Q: What does HSE06 hybrid DFT give for antisite Ga on the Sb sublattice (Ga_Sb) in cubic GaSb (most favourable atomic arrangement for each defect charge) (remark: the spin is unsure; not checked against measurements)?
A: The Fermi level above EV at which the stable charge state changes between 0 and -1, for a hydrostatic volume change of +1.5% is 0.081 eV and the CTL (0/-1) from the valence band edge at +1% strain, [110] uniaxial loading, most favourable orientation is 0.023 eV.

Task: estimate the HSE06 hybrid DFT result for N substituting for O near the a-Al₂O₃/a-In₃GaZn₂O₈ interface (0.1 Å from interface 1 in a-In₃GaZn₂O₈, coordinated by 1 Al, 1 Ga and 1 In) (remark: one site in one model; includes a wider rearrangement of the stack; not converged with the cell's size; an unsure charge correction; its depth differs with its charge; this method missed its lab check).
Answer: ε(+5/+4) − E_VBM, a-In₃GaZn₂O₈ 1.16 eV, trap depth below the conduction band of amorphous In₃GaZn₂O₈, +5/+4 transition 1.10 eV, ε(+5/+4) − E_VBM, a-Al₂O₃ 0.99 eV and trap depth below the conduction band of amorphous Al₂O₃, +5/+4 transition 4.45 eV